Computed values

compound	space group	system	method	remark	result	experiment
Mn3Sn	P63/mmc	-	DFT (PBE)	doubtful	density of states N(E) averaged over approximately EF ± 0.2 eV 0.865 states/eV per atom; spin polarization around the Fermi energy 8.22 %	-
LiBiCl2Br2	Cmmm	-	PBE+D3(BJ)	-	atomic volume 28.3 Å^3/atom	-
wurtzite AlN	P63mc	(11-20) surface, 6.3 Å film	DFT (PBE)	-	conduction band minimum below the vacuum level 3.06 eV	AlN (wurtzite, P63mc): electron affinity 1.9 eV (298 K)
Li2PtSb	F-43m	-	DFT (PBE)	-	density of states N(E) averaged over approximately EF ± 0.2 eV 0.314 states/eV per atom; average vF 8.095 10⁵ m/s	-
Cd2Zn2SeS3	Fmm2	-	Stillinger-Weber (force field)	-	polycrystalline shear wave velocity 2.713 km s⁻¹; Debye temperature ΘD from the average sound velocity 316.5 K	-
ZrPt2Se3Te3	Cm	In substituting for Pt (6-fold site), 25% In	rev-vdW-DF2	-	density of states N(E) averaged over approximately EF ± 0.4 eV 0.365 states/eV per atom	-
TiMoN(110)	Imma	5.9-Å-thick slab	DFT (PBEsol)	-	work function φ 3.52 eV	-
HfZr2TiSi4	Pm	-	TPSS	doubtful: it includes the strain energy of another functional's geometry	E_form -0.91 eV/atom	-